Calculated properties

With r2SCAN, we obtain for a Mn_Ni center in hafnium zirconium nickel germanide HfZrNi₂Ge₄ (P4mm) (site fraction 1/8) a density of states N(E) averaged over approximately EF ± 0.4 eV of 0.564 states/eV per atom.